First-principles data

Gd2OsH6 (space group Fm-3m) was studied in r2SCAN, where its average volume per atom equals 10.6 Å³/atom.
LaPt (space group Fm-3m) was studied in PBE, where its density equals 10.14 g cm⁻³, its energy above the convex hull of competing phases equals 33 meV/atom, its energy of cohesion equals 6.02 eV per atom and its DOS at the Fermi level equals 0.55 per eV per atom.
Within HSE06, NaHoS2 (space group R-3m) (remark: 4f levels left out) is found to have a theoretical direct band gap of 4.07 eV.
Na4TiS4 (space group P-421c) was studied in r²SCAN+rVV10, where its magnetic moment per atom equals 0.00 μB per atom.